formula  symmetry  system  method  electron affinity [eV]
K2Li3Br5  C2/m  (010) surface, 8.4 Å film  PBEsol  2.0
Ca2NH  R-3m  (11-20) surface, 10.6 Å film  r2SCAN  1.4
(001)-oriented Sb2O3 surface  Pccn  8.1 Å thick layer  PBEsol  3.6
(110)-oriented HgZnO2 surface  I-42d  8.8 Å thick layer  vdW-DF3-opt1  5.2